First-principles data

Ru2LaP2 in I4/mmm, no. 139 by DFT (PBEsol) → DOS within ~0.2 eV of EF 0.502 states/eV per atom